Computed values

adsorbate-free GaN(10-10), band of the antisymmetric C-H stretch of CH3 bonded to Si (the 3rd highest in wavenumber of 3 such; 2 modes per cell) at the reacting site after the step SiMe3(NMe2) → SiMe3* + NMe2*, cell covering 1.0 square nanometres | r2SCAN+rVV10 (remark: not checked against measurements; the product may have lower forms) | infrared intensity (per cell, field normal to the surface) 4.7 km/mol
bare Si(100), with buckled dimers (p(2×2)), band of the antisymmetric Si-C stretch of CH3 bonded to Si (mixed with the rock of CH3 bonded to Si; 2 modes per cell) at the reacting site after the step SiMe3(NMe2) → SiMe3* + NMe2*, 1.2 nm² cell | rev-vdW-DF2 (remark: not checked against measurements; the product may have lower forms) | infrared intensity (per cell, field normal to the surface) 0.4 km/mol
α-cristobalite SiO2(101) with 4.9 single silanols per nm², band of the torsion of OH bonded to Ru (mixed with the torsion of OH bonded to Si; one mode per cell) at the reacting site after the step O-Ru(C5H5)* + H2O → O-Ru(OH)* + CpH (earlier: RuCp2 binds at O-H and loses Cp as CpH), 1.6 nm² cell | r2SCAN+rVV10 (remark: not checked against measurements; the product may have lower forms; less sure, as it couples to atoms that were held) | infrared intensity (per cell, field normal to the surface) 3.5 km/mol
TiN(111) terminated by a full O layer in the next N positions, with H bound to one O in three, band of the O-H stretch of hydrogen-bonded OH bonded to three Ti (the higher in wavenumber of 2 such; one mode per cell) at the reacting site after the step O-H* + MoO2Cl2 → O-MoO2Cl* + HCl, cell covering 0.9 square nanometres | r2SCAN+rVV10 (remark: not checked against measurements; an idealized termination; the product may have lower forms) | infrared intensity (per cell, field normal to the surface) 9.1 km/mol
bare aluminum (111) substrate, band of the Al-Cl stretch of Cl bonded to Al and Mo (mixed with the motion of the slab's own bonds; the lower in wavenumber of 2 such; 2 modes per cell) at the reacting site after the step MoCl4* → MoCl3* + Cl* (earlier: MoCl5 dissociates at its bond to Cl), cell covering 1.1 square nanometres | r2SCAN+rVV10 (remark: not checked against measurements; the product may have lower forms) | infrared intensity (per cell, field normal to the surface) 4.2 km/mol
bare Ru(0001), band of the antisymmetric C-H stretch of CH3 bonded to C (2 modes per cell) at the reacting site before the step Et* + H* → C2H6 (earlier: C2H6 dissociates at a bond to H), 1.0 nm² cell | r2SCAN+rVV10 (remark: not checked against measurements) | infrared intensity (per cell, field normal to the surface) 3.3 km/mol
hydroxylated α-Al2O3(0001) (15.3 bridging OH/nm²), band of the O-H stretch of hydrogen-bonded OH bonded to two Al (the higher in wavenumber of 2 such; one mode per cell) at the reacting site after the step O-H* + SiPh(OMe)3 → O-SiPh(OMe)2* + MeOH, cell covering 1.4 square nanometres | PBEsol (remark: not checked against measurements; the product may have lower forms; rough, from few k-points) | infrared intensity (per cell, summed over both in-plane directions) 75 km/mol
β-Si3N4(0001) with 6.0 NH2/nm² and 6.0 NH/nm², band of the scissor of NH2 bonded to Hf (2 modes per cell) at the reacting site after the step N-Hf(NH2)(NEtMe)2* + NH3 → N-Hf(NH2)2(NEtMe)* + HNEtMe (earlier: Hf(NEtMe)4 binds at N-H and loses NEtMe as HNEtMe, then NH3 replaces the grafted group's NEtMe with NH2, releasing HNEtMe), cell covering 1.5 square nanometres | r2SCAN+rVV10 (remark: not checked against measurements; the product may have lower forms) | infrared intensity (per cell, field normal to the surface) 25 km/mol
bare molybdenum (110) substrate, band of the rock of CH3 bonded to Al (mixed with the Al-C stretch of CH3 bonded to Al; the higher in wavenumber of 2 such; one mode per cell) at the reacting site after the step AlMe2(OiPr) → AlMe(OiPr)* + Me*, cell covering 1.1 square nanometres | rev-vdW-DF2 (remark: not checked against measurements; the product may have lower forms) | infrared intensity (per cell, field normal to the surface) 16 km/mol
adsorbate-free MgO(100), band of the umbrella of CH3 bonded to Mg and Si (one mode per cell) at the reacting site after the step SiMe3(NMe2) → SiMe3* + NMe2*, cell covering 1.4 square nanometres | rev-vdW-DF2 (remark: not checked against measurements; the product may have lower forms) | infrared intensity (per cell, field normal to the surface) 2.4 km/mol
amorphous InGaZnO4 with 6.9 OH per nm², band of the Mo-O stretch of O bonded to Ga and Mo (mixed with the Ga-O stretch of O bonded to Ga and Mo; bend of OH bonded to two Zn; one mode per cell) at the reacting site before the step O-H* + O-MoO2Cl* → (O)2MoO2* + HCl (earlier: MoO2Cl2 binds at O-H and loses Cl as HCl), 1.2 nm² cell | PBEsol (remark: not checked against measurements; one small patch, and a learned potential made the glass; rough, from few k-points) | infrared intensity (per cell, summed over both in-plane directions) 770 km/mol
hydroxylated hexagonal La2O3(0001) surface with 10.0 OH/nm², band of the O-H stretch of OH bonded to three La (3 modes per cell) at the reacting site before the step O-H* + HfCl4 → O-HfCl3* + HCl, cell covering 1.2 square nanometres | rev-vdW-DF2 (remark: not checked against measurements; one of several forms of this termination) | infrared intensity (per cell, field normal to the surface) 19 km/mol
hydroxylated (-111) surface of monoclinic HfO2 with 2.3 terminal OH/nm² and 2.3 bridging OH/nm², band of the Hf-F stretch of F bonded to Hf and Mo (one mode per cell) at the reacting site after the step O-MoF5* + H2O → O-MoF4(OH)* + HF (earlier: MoF6 binds at O-H and loses F as HF), cell covering 1.3 square nanometres | PBEsol (remark: not checked against measurements; other bonds also changed, which the equation doesn't show; the product may have lower forms; less sure, as it couples to atoms that were held; rough, from few k-points) | infrared intensity (per cell, summed over both in-plane directions) 14 km/mol
bare rhodium (111) substrate, band of the in-plane vibration of H bonded to three Rh (the lower in wavenumber of 2 such; one mode per cell) at the reacting site before the step Br* + H* → HBr (earlier: HBr dissociates at a bond to H), cell covering 1.0 square nanometres | rev-vdW-DF2 (remark: not checked against measurements) | infrared intensity (per cell, field normal to the surface) 0.0 km/mol
bare copper (100) substrate, band of the skeletal bend at N bonded to two C and two Cu (mixed with the rock of CH3 bonded to N; symmetric Cu-N stretch of N bonded to two C and two Cu; one mode per cell) at the reacting site after the step SiMe3(NMe2) → SiMe3* + NMe2*, cell covering 1.0 square nanometres | r2SCAN+rVV10 (remark: not checked against measurements; the product may have lower forms) | infrared intensity (per cell, field normal to the surface) 0.3 km/mol
pristine Ge(001)(2×1), band of the rock of SiH2 bonded to C and Ge (mixed with the rock of CH3 bonded to Si; one mode per cell) at the reacting site after the step SiH3CH3(g) → SiH2CH3* + H* (at the two atoms of one dimer (bare Ge and bare Ge)), cell covering 2.6 square nanometres | PBEsol (remark: not checked against measurements; the product may have lower forms) | infrared intensity (per cell, field normal to the surface) 0.5 km/mol